[PET-MAD-S 1.6+D3(BJ) (machine-learned potential)] W4S3Se5 [P3m1], +2% biaxial strain in the (0001) plane: strain energy per atom = 12.72 meV atom⁻¹, average in-plane stress (σxx + σyy)/2 (tensile > 0) = 4.985 GPa
[WC] ordered Ga0.5Al0.5Sb [P-4m2, tetragonal], +3% uniaxial deformation along [110]: strain energy per atom = 4.627 meV atom⁻¹, uniaxial normal stress (compression negative) = 1.763 GPa
[RPBE] cubic Na2S, -0.8% (001) biaxial strain: strain energy per atom = 0.576 meV atom⁻¹, average in-plane stress (σxx + σyy)/2 (tensile > 0) = -0.460 GPa
[PET-MAD-S 1.6+D3(BJ) (machine-learned potential)] HfO2 [P4_2/nmc, tetragonal], -1.5% (001) biaxial strain: strain energy per atom = 9.730 meV atom⁻¹, average in-plane stress (σxx + σyy)/2 (tensile > 0) = -9.629 GPa